CH2CHC(CCH)CHC on Ru(10-15)
functional: RPBE//rev-vdW-DF2
remark: the same calculation in rev-vdW-DF2 missed its lab check
formation energy (against CH4(g) and H2(g)): 8.41 eV

α-cristobalite SiO2 (101) with silanol number αOH = 4.9 nm⁻² (single silanols), C atom (in C4H10AlO; bonded to 3 H and C; one of 2 alike) of the adsorbed product of the step O-H* + AlMe2(OiPr) → O-AlMe(OiPr)* + CH4, coverage 0.61 per nm²
functional: HSE06 ΔSCF on r2SCAN+rVV10 geometries
remark: its lab check passed, but had no case like this; the product may have lower forms
core-level C 1s binding energy (from the vacuum level of the adsorbate-free surface, calibrated to one measured line): 289.89 eV

zero-bias junction of w-Al0.67Sc0.33N(0001) with Ti-terminated TiN(111) on both sides, 8 cation planes thick, ordered alloy with zigzag chains of the rarer cation, rock-salt TiN strained to fit the film, abrupt single-domain model, with 2/3 N added for each outermost cation at its top interface, polarized toward the top interface, planes counted from the interface that the polarization points away from
functional: r2SCAN+rVV10
remark: not checked against measurements; the electrode is strained by up to 5.6%
out-of-plane polar cation-anion offset in cation plane 7: 0.54 Å
out-of-plane polar cation-anion offset in cation plane 8: 0.57 Å

amorphous Si3N4 with 4.3 NH2 and 4.3 NH per nm², reaction N-H* + SiMe3(NHSiMe3) → N-SiMe3* + SiMe3(NH2) (SiMe3(NHSiMe3) = hexamethyldisilazane), 1.16 nm² cell, gas at 10 Pa
functional: transition-state theory on r2SCAN+rVV10
remark: this method missed its lab check on sticking probabilities; its edge-sharing tetrahedra may be unusually reactive; one patch of a glass that a learned potential made; the slab has a lower form
Arrhenius activation energy of the reaction from the adsorbed state (250 °C): 1.65 eV
log10 of the prefactor of the reaction from the adsorbed state in s⁻¹ (250 °C): 12.1
log10 of the rate constant of the reaction from the adsorbed state in s⁻¹ (250 °C): -3.8
log10 of the reverse rate constant in s⁻¹ (250 °C): -5.5
log10 of the reaction probability per collision (250 °C): -15.2

amorphous InGaZnO4, O atom (bonded to 2 Ga and 2 Zn; 3.36 Å from the defect) at an O vacancy (charge +2; the missing O was bonded to 2 Ga and 1 Zn; nearest metals Ga at 2.3 Å, Zn at 2.4 Å, Ga at 2.4 Å, Ga at 3.1 Å and In at 3.5 Å)
functional: LAK on r2SCAN geometries
remark: such values missed their lab check; a learned potential made the glass
quadrupole coupling C_Q of ¹⁷O: 3.30 MHz

layered hexagonal phase of AlN containing calcium at 8.33% and titanium at 8.33% of the cation sites, constrained to stay flat, stress-free, one quasi-random Al40Ca4Ti4N48 cell
functional: r2SCAN meta-GGA
remark: not checked against measurements
lattice constant a: 3.366 Å
lattice constant c: 4.233 Å

fcc Rh Σ11 (113)[1-10] symmetric tilt grain boundary containing Mo solute, one solute atom per 0.84 nm²
functional: r2SCAN meta-GGA
remark: only its sign was checked against measurements
Rice-Wang change in the work of separation per solute atom (negative if embrittling) (solute at its most stable site on either fracture surface): -0.05 eV
change in the work of separation per area (solute at its most stable site on either fracture surface): -0.01 J/m²

ordered Hf0.5Zr0.5O2 (Pc), v_O–H_i center, polar orthorhombic phase, Hf and Zr in alternate (001) planes, charge +1, at a 3-fold site of O, C1 symmetry, local vibrational mode: the highest of 3
functional: r2SCAN meta-GGA
remark: the H fills the vacancy; the structure may be metastable in r2SCAN
harmonic wavenumber: 1294 cm-1
harmonic wavenumber (D in place of the defect's H): 931 cm-1